Calculated properties

We ran r2SCAN+rVV10 on the etch step *HfBr3 + HBr(g) → *HfBr3-Br + H (on 1 O), where Br is shared with Hf and Hf (HBr splitting its H-Br bond; once the site has reacted with 3 HBr) on bare amorphous HfO2 (1.19 nm² cell) (remark: one patch of a glass that a learned potential made; the saddle covers only a later part of the step; the saddle may be that of another motion) and found that its hafnium-bromine distance in the transition-state geometry, for the bond that forms is 3.99 angstrom, its interatomic Br-H distance in the activated complex (bond cleaved by the reaction) is 2.78 angstrom and its lower limit of the imaginary vibrational frequency at the transition state is 26 cm-1.